Simulation summary

Crystal & Symmetry & Functional & Remark & Enthalpy of mixing ΔH_mix from the Pm end members PdPtGe and PdIrGe [meV per atom] \\
\hline
palladium iridium platinum germanide Pd3IrPt2Ge3 & Pm, no. 6 & GGA-PBE & doubtful: it includes the strain energy of another functional's geometry & 9.603 \\